Calculated properties

crystal & space group & system & theory & remark & result \\
\hline
AlB2N3 & P63/m, hexagonal & - & r²SCAN+SOC & - & hole effective mass m_h* harmonically averaged over directions 1.253 m₀ \\
F4La2S2Sr & I4/mmm, tetragonal & - & r²SCAN & - & hole effective mass m_h* harmonically averaged over directions 0.665 m₀; Hill shear modulus 47.65 GPa; modulus of elasticity (Hill average) 122.0 GPa; second-order elastic constant C11 159.4 GPa; second-order elastic constant C12 55.74 GPa \\
Br3I3K2S & Fmm2, orthorhombic & (001) plane strained biaxially by +0.8% & r²SCAN & doubtful & hole effective mass m_h* harmonically averaged over directions 0.814 m₀ \\
AlAs3In4P2 & R3m, rhombohedral & - & LDA & doubtful: the gap is so narrow that the bands may be inverted & hole effective mass m_h* harmonically averaged over directions 0.068 m₀ \\